DFT results

Compound, Symmetry, Case, Method, Remark, Isotropic hyperfine constant a of yttrium-89 [MHz], ⁸⁹Y dipolar hyperfine coupling constant T (A∥ = A_iso + 2T) [MHz]
cubic Y₂O₃, Ia3̄, "Y vacancy, charge +1, spin 1, on the Y site with 6 O at a mean 2.28 Å, about C1 symmetry, nucleus: Y with 6 O at 2.17 to 2.40 Å, 2.4 Å from the atom with the most spin", DD-PBE0 on HSE06 geometries, the state is in doubt; the isotropic part lacks core polarization, 1.81, -0.29